Calculated properties

| Formula | Space group | Case | Functional | Result |
|---|---|---|---|---|
| ReO3-type aluminium fluoride | - | -1.5% uniaxial strain parallel to [001] | DFT-PBEsol | E(ε) − E(0) 2.999 meV atom⁻¹; uniaxial stress (tension positive) -4.891 GPa |
| trigonal In3GaN3As | P3m1 | +4.5% [0001]/[11-20] shear strain | DFT-PBEsol | E(ε) − E(0) 2.209 meV atom⁻¹; shear stress component 1.082 GPa |
| monoclinic Si5C3 | Cm | +2.25% [001]/[010] shear strain | non-SCC DFTB (tight binding) | E(ε) − E(0) 1.815 meV atom⁻¹; shear stress component 1.405 GPa |
| monoclinic ordered Ge0.5Si0.5O2 | P2_1/c | +1% strain along the [010] axis, no transverse cell relaxation | PET-OMAD-S (machine-learned potential) | E(ε) − E(0) 0.962 meV atom⁻¹; uniaxial stress (tension positive) 3.501 GPa |